Simulation summary

With DFT-r2SCAN, we obtain for Cd$_3$HgZn$_2$Te$_6$ in P3m1 a volume of 33 Å³ per atom.